{"compound": "MoSi2Th", "space_group": "Pnma", "system": "(210) surface plane", "method": "r2SCAN+rVV10", "surface energy [J/m2]": 1.75}
{"compound": "Ag16O48PdTa15", "space_group": "R-3", "system": "(10-14) surface plane", "method": "r2SCAN meta-GGA", "surface energy [J/m2]": 1.20}
{"compound": "Ho2WO6", "space_group": "P2/c", "system": "(001) surface", "method": "r2SCAN meta-GGA", "surface energy [J/m2]": 1.21}
{"compound": "Cu2Se2SnTe2Zn", "space_group": "P1", "system": "(112) surface plane", "method": "r2SCAN meta-GGA", "remark": "may be polar", "surface energy [J/m2]": 0.39}